We ran r²SCAN on the (110) surface of Rh4PtAl5 (P4/mmm) (4.2 Å film) and found that its average nearest-neighbor distance ⟨dNN⟩ is 2.546 Å, its extent of the slab's atomic coordinates along the surface normal is 2.113 Å and its minimum nearest-neighbour distance is 2.535 Å.

When SrMgAgSn2(100) surface (I-4m2) (6.9 Å film) is calculated with r²SCAN, the average nearest-neighbor distance ⟨dNN⟩ is 2.927 Å, the extent of the slab's atomic coordinates along the surface normal is 5.308 Å and the minimum nearest-neighbour distance is 2.772 Å.

When the (110) surface of ZrNb2Mo (P4/mmm) (6.8 Å film) is calculated with r²SCAN, the average nearest-neighbor distance ⟨dNN⟩ is 2.763 Å, the extent of the slab's atomic coordinates along the surface normal is 4.664 Å and the minimum nearest-neighbour distance is 2.660 Å.

We ran r²SCAN on Ti2TaSb(110) surface (P4/mmm) (9.7 Å film) and found that its average nearest-neighbor distance ⟨dNN⟩ is 2.778 Å, its extent of the slab's atomic coordinates along the surface normal is 8.125 Å and its minimum nearest-neighbour distance is 2.697 Å.

We ran r²SCAN on the (11-20) surface of BaZn2Sb2 (P-3m1) (9.1 Å film) and found that its average nearest-neighbor distance ⟨dNN⟩ is 2.814 Å, its extent of the slab's atomic coordinates along the surface normal is 7.138 Å and its minimum nearest-neighbour distance is 2.627 Å.

When the (11-20) surface of Pd2CuAl3 (P-3m1) (8.5 Å film) is calculated with r²SCAN, the average nearest-neighbor distance ⟨dNN⟩ is 2.554 Å, the extent of the slab's atomic coordinates along the surface normal is 6.474 Å and the minimum nearest-neighbour distance is 2.512 Å.

We ran HSE06 on Ba2Bi2S5(110) surface (C2/m) (9.7 Å film) and found that its average nearest-neighbor distance ⟨dNN⟩ is 2.724 Å, its extent of the slab's atomic coordinates along the surface normal is 8.620 Å and its minimum nearest-neighbour distance is 2.527 Å.

When Al2BPAs2(11-20) surface (P3m1) (7.5 Å film) is calculated with PBEsol, the average nearest-neighbor distance ⟨dNN⟩ is 2.205 Å, the extent of the slab's atomic coordinates along the surface normal is 6.631 Å and the minimum nearest-neighbour distance is 1.955 Å.